Q: What does r2SCAN+U give for monoclinic ZnMnF4 in P21/c, monoclinic (at 300 K)?
A: The frequency at which the normalised accumulated lattice thermal conductivity reaches 50% is 74 cm-1 and the frequency at which the normalised accumulated lattice thermal conductivity reaches 90% is 197 cm-1.

Task: estimate the r2SCAN meta-GGA result for orthorhombic antiperovskite Ca3PN (at 300 K).
Answer: frequency at which the normalised accumulated lattice thermal conductivity reaches 50% 67 cm-1 and frequency at which the normalised accumulated lattice thermal conductivity reaches 90% 321 cm-1

Task: estimate the r2SCAN+U result for monoclinic AgMnO2 in C2/m, monoclinic (at 300 K).
Answer: frequency at which the normalised accumulated lattice thermal conductivity reaches 50% 86 cm-1 and frequency at which the normalised accumulated lattice thermal conductivity reaches 90% 240 cm-1

Task: estimate the r2SCAN+rVV10 result for monoclinic MgSb2Se4 in C2/m, monoclinic (at 600 K).
Answer: frequency at which the normalised accumulated lattice thermal conductivity reaches 50% 30 cm-1 and frequency at which the normalised accumulated lattice thermal conductivity reaches 90% 98 cm-1

Q: What does r2SCAN meta-GGA give for trigonal PdF3 (palladium trifluoride) in P321, trigonal (at 300 K)?
A: The frequency at which the normalised accumulated lattice thermal conductivity reaches 50% is 42 cm-1 and the frequency at which the normalised accumulated lattice thermal conductivity reaches 90% is 129 cm-1.

Task: estimate the r2SCAN+rVV10 result for monoclinic CrAsSe4 in C2/m, monoclinic (at 300 K).
Answer: frequency at which the normalised accumulated lattice thermal conductivity reaches 50% 55 cm-1 and frequency at which the normalised accumulated lattice thermal conductivity reaches 90% 117 cm-1

Task: estimate the r2SCAN+U result for tantalite-(Mn) (manganese tantalate) (at 600 K).
Answer: frequency at which the normalised accumulated lattice thermal conductivity reaches 50% 57 cm-1 and frequency at which the normalised accumulated lattice thermal conductivity reaches 90% 234 cm-1

Q: What does r2SCAN+U give for NdCrO3 in Pnma (at 600 K)?
A: The frequency at which the normalised accumulated lattice thermal conductivity reaches 50% is 60 cm-1 and the frequency at which the normalised accumulated lattice thermal conductivity reaches 90% is 261 cm-1.

Q: What does r2SCAN+U give for triclinic FeSc2SnO6 in P1, triclinic (at 600 K)?
A: The frequency at which the normalised accumulated lattice thermal conductivity reaches 50% is 70 cm-1 and the frequency at which the normalised accumulated lattice thermal conductivity reaches 90% is 197 cm-1.

Task: estimate the r2SCAN+rVV10 result for triclinic GaSe2 in P1, triclinic (at 600 K).
Answer: frequency at which the normalised accumulated lattice thermal conductivity reaches 50% 39 cm-1 and frequency at which the normalised accumulated lattice thermal conductivity reaches 90% 91 cm-1

Q: What does r2SCAN meta-GGA give for Ba2ErSbO6 in Fm-3m (at 600 K)?
A: The frequency at which the normalised accumulated lattice thermal conductivity reaches 50% is 81 cm-1 and the frequency at which the normalised accumulated lattice thermal conductivity reaches 90% is 212 cm-1.

Task: estimate the r2SCAN+rVV10 result for tetragonal Ga2TeS4 in I4/m, tetragonal (at 300 K).
Answer: frequency at which the normalised accumulated lattice thermal conductivity reaches 50% 48 cm-1 and frequency at which the normalised accumulated lattice thermal conductivity reaches 90% 117 cm-1

Task: estimate the r2SCAN+U result for LuMnO3 in Pnma (at 600 K).
Answer: frequency at which the normalised accumulated lattice thermal conductivity reaches 50% 68 cm-1 and frequency at which the normalised accumulated lattice thermal conductivity reaches 90% 447 cm-1

Task: estimate the r2SCAN meta-GGA result for triclinic CaZrGeO5 in P-1, triclinic (at 600 K).
Answer: frequency at which the normalised accumulated lattice thermal conductivity reaches 50% 90 cm-1 and frequency at which the normalised accumulated lattice thermal conductivity reaches 90% 573 cm-1

Q: What does r2SCAN meta-GGA give for tetragonal ZnBeGe2N4 in I-4, tetragonal (at 300 K)?
A: The frequency at which the normalised accumulated lattice thermal conductivity reaches 50% is 96 cm-1 and the frequency at which the normalised accumulated lattice thermal conductivity reaches 90% is 164 cm-1.

Q: What does r2SCAN meta-GGA give for half-Heusler VRuSb in F-43m, cubic (at 600 K)?
A: The frequency at which the normalised accumulated lattice thermal conductivity reaches 50% is 74 cm-1 and the frequency at which the normalised accumulated lattice thermal conductivity reaches 90% is 191 cm-1.